Calculated properties

Task: estimate the DFT-HSE06 result for ZrNbAl (P63/mmc).
Answer: lowest optical-branch frequency at the BZ center (negative for an imaginary mode) 110.2 cm^-1